Computed values

| Crystal | Symmetry | experimental value | Functional | Remark | Heat of formation [eV per atom] |
|---|---|---|---|---|---|
| LiAuB2C2 | Imm2, orthorhombic | - | DFT (PBEsol) | - | 0.1 |
| B2NSb | Cmm2, orthorhombic | - | DFT-LDA | doubtful: it includes the strain energy of another functional's geometry | 0.5 |
| SnPbZr2O6 | Pmm2 | - | DFT (PBEsol) | doubtful: it includes the strain energy of another functional's geometry | -2.5 |
| Ir4GeSi | P-6m2, hexagonal | - | DFT (PBE) | - | -0.1 |
| PbZnSeTe | R3m, rhombohedral | - | DFT (PBEsol) | - | -0.3 |
| K4CoBi2 | C2221 | - | DFT (PBE) | - | -0.1 |
| CoNiAu2Sn4 | P2/m, monoclinic | - | DFT-LDA | doubtful: it includes the strain energy of another functional's geometry | -0.3 |
| In3GaAs4 | R3m, rhombohedral | - | DFT (r2SCAN) | - | -0.4 |
| Hf8Al2C3N3 | P3m1, trigonal | - | DFT (PBE) | - | -1.2 |
| CdZnSeTe | P3m1, trigonal | - | DFT (PBE) | - | -0.5 |
| SbNbO4 | P-1, triclinic | - | MACE-MPA-0 (machine-learned potential) | - | -2.2 |
| Ga2AlNAs2 | Imm2, orthorhombic | - | BLYP+D3 | doubtful: it includes the strain energy of another functional's geometry | -0.5 |
| BaCaSn2O6 | Imm2 | - | DFT (PBEsol) | - | -2.3 |
| MoCoNi2 | F-43m, cubic | - | DFT (PBE) | - | 0.1 |
| YEr3V4O16 | C222, orthorhombic | - | PBE+U | - | -3.2 |
| InGaZnO4 | R3m, rhombohedral | - | PBE+D3(BJ) | doubtful: it includes the strain energy of another functional's geometry | -1.7 |
| TaTiSiGe | Pm, monoclinic | - | DFT-LDA | - | -0.5 |
| Pd2Co3 | R-3m, rhombohedral | - | revPBE | doubtful: it includes the strain energy of another functional's geometry | 0.1 |
| Mn3O4 | Fd-3m, cubic | Mn3O4 (I41/amd): formation enthalpy -1386.6 kJ/mol (298 K) | DFT (PBEsol) | - | -1.6 |
| In2Al3Sb5 | R3m, rhombohedral | - | PET-OMat-S (machine-learned potential) | - | -0.1 |
| MoRe3 | Pmm2, orthorhombic | - | DFT-LDA | doubtful: it includes the strain energy of another functional's geometry | 0.1 |
| BaPbTiSnO6 | Ama2 | - | LAK | doubtful: it includes the strain energy of another functional's geometry | -2.6 |
| SrPbZr2O6 | Pmm2 | - | DFT-LDA | doubtful: it includes the strain energy of another functional's geometry | -3.3 |
| Ba3In2O3Te3 | Imm2, orthorhombic | - | DFT (PBEsol) | - | -1.4 |